DFT results

Ta2NbMoS8 (Pmm2) / r²SCAN+rVV10 / mean Bader charge on tantalum atoms: 1.89 e / mean Bader charge on niobium atoms: 1.70 e / mean Bader charge on molybdenum atoms: 1.31 e / mean Bader charge on sulfur atoms: -0.85 e
Sr2Cu2Ga3 (C2/m) / r²SCAN / Cu quadrupolar coupling constant CQ (absolute value): 13.1 MHz / highest Cu NQR frequency: 6.56 MHz